Q: What does r2SCAN give for Ca3BeON2 (#123)?
A: The m* of holes parallel to the (001) plane is 0.70 m₀ and the hole effective mass along c is 5.4 m₀.

Task: estimate the r2SCAN shifted to the HSE06 gap + SOC result for K2PbUO6 (#225).
Answer: direct optical absorption coefficient α at λ = 589 nm 0.00 per μm and ideal solar cell efficiency for a 0.5 μm thick absorber with direct absorption only 6.4 %